{"compound": "pristine Ru(0001)", "system": "reaction Ru(tmm)(CO)3 → C7H5O3Ru* + H* (by C-H scission; Ru(tmm)(CO)3 = tricarbonyl(trimethylenemethane)ruthenium) at a full inhibitor layer of ethanethiol (bound by EtSH → C2H5S* + ½ H2; 6.3 per nm²), less one molecule per cell,, A = 1.57 nm², P = 10 Pa", "method": "transition-state theory on optB88-vdW//r²SCAN+rVV10", "remark": "not checked against measurements; an unconfirmed saddle; assumes that the H is carried off; the inhibitors move aside, over an unknown barrier; with estimated vibrations", "log₁₀ of the net reaction rate per surface site (s⁻¹) at 150 °C, side reactions ignored": -20.1, "log₁₀ of the net reaction rate per surface site (s⁻¹) at 250 °C, side reactions ignored": -16.5, "log₁₀ of the net reaction rate per surface site (s⁻¹) at 350 °C, side reactions ignored": -14.0}
{"compound": "amorphous Si3N4 with surface densities of 4.3 NH2 and 4.3 NH per nm²", "system": "reaction N-H* + GeCl4 → N-GeCl3* + HCl, A = 1.16 nm², P = 10 Pa", "method": "transition-state theory on HSE06-D3(BJ)//r²SCAN+rVV10", "remark": "r2SCAN+rVV10 missed its lab check on sticking probabilities; includes a surface proton's move; its edge-sharing tetrahedra may be unusually reactive; one patch of a glass that a learned potential made; the adsorbed by-product has given its proton to another atom; the slab has a lower form", "log₁₀ of the net reaction rate per surface site (s⁻¹) at 150 °C, side reactions ignored": 3.1, "log₁₀ of the net reaction rate per surface site (s⁻¹) at 250 °C, side reactions ignored": 3.5, "log₁₀ of the net reaction rate per surface site (s⁻¹) at 350 °C, side reactions ignored": 2.9, "log₁₀ of the net reaction rate per surface site (s⁻¹) at 450 °C, side reactions ignored": 2.4}
{"compound": "methylated amorphous SiO2 (a model of SiOCH), with 2.8 Si-CH3 and 1.4 OH per nm²", "system": "reaction O-H* + Ru(C6H6)(chd) → O-Ru(chd)(C6H6·H)* (Ru(C6H6)(chd) = (benzene)(1,3-cyclohexadiene)ruthenium), 1.45 nm² cell, gas at 10 Pa", "method": "transition-state theory on rev-vdW-DF2//r²SCAN+rVV10", "remark": "this method missed its lab check on sticking probabilities; a higher saddle may lie on the way; a lower path may exist; one patch of a glass that a learned potential made; the product can fall back, so it assumes a further step that takes 1 s; the slab may have a lower form; with estimated vibrations", "log₁₀ of the net reaction rate per surface site (s⁻¹) at 150 °C, side reactions ignored": -17.7, "log₁₀ of the net reaction rate per surface site (s⁻¹) at 250 °C, side reactions ignored": -17.3, "log₁₀ of the net reaction rate per surface site (s⁻¹) at 350 °C, side reactions ignored": -17.1, "log₁₀ of the net reaction rate per surface site (s⁻¹) at 450 °C, side reactions ignored": -16.9}
{"compound": "amorphous Al2O3 with 7.2 OH per nm²", "system": "reaction Mo(CO)6 → Mo(CO)5* + CO at a full inhibitor layer of pyridine (bound by pyridine → pyridine*; 0.9 per nm²), 1.11 nm² cell, gas at 10 Pa", "method": "transition-state theory on optB88-vdW//r²SCAN+rVV10", "remark": "not checked against measurements; one patch of a glass that a learned potential made; the slab has a lower form; with estimated vibrations", "log₁₀ of the net reaction rate per surface site (s⁻¹) at 150 °C, side reactions ignored": -1.5, "log₁₀ of the net reaction rate per surface site (s⁻¹) at 250 °C, side reactions ignored": -1.2, "log₁₀ of the net reaction rate per surface site (s⁻¹) at 350 °C, side reactions ignored": -1.1}
{"compound": "bare W(110)", "system": "reaction Si2Cl6 → Si2Cl5* + Cl*, 1.13 nm² cell, gas at 10 Pa", "method": "transition-state theory on rev-vdW-DF2//r²SCAN+rVV10", "remark": "this method missed its lab check on sticking probabilities; a lower, reacted state exists; with estimated vibrations", "log₁₀ of the net reaction rate per surface site (s⁻¹) at 150 °C, side reactions ignored": 4.0, "log₁₀ of the net reaction rate per surface site (s⁻¹) at 250 °C, side reactions ignored": 3.4, "log₁₀ of the net reaction rate per surface site (s⁻¹) at 350 °C, side reactions ignored": 2.8, "log₁₀ of the net reaction rate per surface site (s⁻¹) at 450 °C, side reactions ignored": 2.4}
{"compound": "bare Co(0001)", "system": "reaction Ta(NMe2)5 → C10H29N5Ta* + H* (by C-H scission; Ta(NMe2)5 = pentakis(dimethylamido)tantalum), 0.84 nm² cell, gas at 10 Pa", "method": "transition-state theory on rev-vdW-DF2//r²SCAN+rVV10", "remark": "this method missed its lab check on sticking probabilities; assumes that the H is carried off; crowded by its periodic images", "log₁₀ of the net reaction rate per surface site (s⁻¹) at 150 °C, side reactions ignored": 4.1, "log₁₀ of the net reaction rate per surface site (s⁻¹) at 250 °C, side reactions ignored": 4.1, "log₁₀ of the net reaction rate per surface site (s⁻¹) at 350 °C, side reactions ignored": 3.9, "log₁₀ of the net reaction rate per surface site (s⁻¹) at 450 °C, side reactions ignored": 3.5}
{"compound": "amorphous TiO2 with 4.1 OH per nm²", "system": "reaction Mo(CO)6 → Mo(CO)5* + CO, 1.46 nm² cell, gas at 10 Pa", "method": "transition-state theory on rev-vdW-DF2//r²SCAN+rVV10", "remark": "this method missed its lab check on sticking probabilities; one patch of a glass that a learned potential made", "log₁₀ of the net reaction rate per surface site (s⁻¹) at 150 °C, side reactions ignored": -10.2, "log₁₀ of the net reaction rate per surface site (s⁻¹) at 250 °C, side reactions ignored": -8.3, "log₁₀ of the net reaction rate per surface site (s⁻¹) at 350 °C, side reactions ignored": -7.0, "log₁₀ of the net reaction rate per surface site (s⁻¹) at 450 °C, side reactions ignored": -6.0}
{"compound": "pristine Cu(111)", "system": "reaction Hf(OtBu)4 → Hf(OtBu)3* + OtBu* (Hf(OtBu)4 = tetrakis(tert-butoxo)hafnium) at a full inhibitor layer of 3-hexyne (bound by hexyne → C6H9* + ½ H2; 2.7 per nm²), A = 1.48 nm², P = 10 Pa", "method": "transition-state theory on rev-vdW-DF2//r²SCAN+rVV10", "remark": "not checked against measurements; a higher saddle may lie on the way; an unconfirmed saddle; the product can fall back, so it assumes a further step that takes 1 s; with estimated vibrations", "log₁₀ of the net reaction rate per surface site (s⁻¹) at 150 °C, side reactions ignored": -51.1, "log₁₀ of the net reaction rate per surface site (s⁻¹) at 250 °C, side reactions ignored": -44.4, "log₁₀ of the net reaction rate per surface site (s⁻¹) at 350 °C, side reactions ignored": -39.8}
{"compound": "amorphous HfO2 with 6.7 OH per nm²", "system": "reaction O-H* + Ru(EtCp)2 → O-Ru(EtCp)* + EtCpH (Ru(EtCp)2 = bis(ethylcyclopentadienyl)ruthenium) at a full inhibitor layer of (dimethylamino)trimethylsilane (bound by SiMe3(NMe2) + H* → SiC3H9* + C2H7N; 2.5 per nm²), 1.19 nm² cell, gas at 10 Pa", "method": "transition-state theory on optB88-vdW//r²SCAN+rVV10", "remark": "not checked against measurements; an unconfirmed saddle; one patch of a glass that a learned potential made; with estimated vibrations", "log₁₀ of the net reaction rate per surface site (s⁻¹) at 150 °C, side reactions ignored": -25.4, "log₁₀ of the net reaction rate per surface site (s⁻¹) at 250 °C, side reactions ignored": -20.9, "log₁₀ of the net reaction rate per surface site (s⁻¹) at 350 °C, side reactions ignored": -17.8}
{"compound": "bare TiN(100) surface", "system": "reaction Ru(PhEt)(Et-chd) → Ru(PhEt)* + Et-chd* (Ru(PhEt)(Et-chd) = (1-ethyl-1,4-cyclohexadiene)(ethylbenzene)ruthenium) at a full inhibitor layer of butanethiol (bound by BuSH → C4H9S* + ½ H2; 5.6 per nm²), less one molecule per cell,, A = 1.78 nm², P = 10 Pa", "method": "transition-state theory on rev-vdW-DF2//r²SCAN+rVV10", "remark": "not checked against measurements; a structure isn't fully relaxed; from a constrained structure, not a true saddle; the final products' energy is unknown; the reference layer relaxed to a lower form; with estimated vibrations", "log₁₀ of the net reaction rate per surface site (s⁻¹) at 150 °C, side reactions ignored": -54.2, "log₁₀ of the net reaction rate per surface site (s⁻¹) at 250 °C, side reactions ignored": -44.1, "log₁₀ of the net reaction rate per surface site (s⁻¹) at 350 °C, side reactions ignored": -37.2}
{"compound": "pristine Mo(110)", "system": "reaction [C4H9S]* + Mo(PhEt)2 → [C4H9S]Mo(PhEt)* + PhEt (Mo(PhEt)2 = bis(ethylbenzene)molybdenum) at a full inhibitor layer of butanethiol (bound by BuSH → C4H9S* + ½ H2; 5.9 per nm²), A = 1.54 nm², P = 10 Pa", "method": "transition-state theory on optB88-vdW//r²SCAN+rVV10", "remark": "not checked against measurements; a structure isn't fully relaxed; from a constrained structure, not a true saddle; its electronic state is in doubt; the final products' energy is unknown; with estimated vibrations", "log₁₀ of the net reaction rate per surface site (s⁻¹) at 150 °C, side reactions ignored": -89.0, "log₁₀ of the net reaction rate per surface site (s⁻¹) at 250 °C, side reactions ignored": -72.4, "log₁₀ of the net reaction rate per surface site (s⁻¹) at 350 °C, side reactions ignored": -61.1}